DFT results

Formula	Space group	measured	Theory	Elastic Debye temperature [K]
TiNb	Cmmm	Ti0.5Nb0.5 (alloy, Im-3m): Debye temperature = 236 K (calorimetric, low-temperature specific heat)	MACE-MPA-0 (machine-learned potential)	195.2